DFT results

When a Zn atom (bonded to 4 O; 2.99 Å from the defect) at an O vacancy (charge 0; the missing O was bonded to 1 In, 1 Ga and 2 Zn; nearest metals Zn at 2.1 Å, Ga at 2.2 Å, In at 2.3 Å, Zn at 2.4 Å and Zn at 3.0 Å) in amorphous InGaZnO4 of low density (4.75 g/cm³) is calculated with LAK on r2SCAN geometries (remark: such values missed their lab check; a learned potential made the glass), the C_Q (e²qQ/h) of ⁶⁷Zn is 30.9 MHz.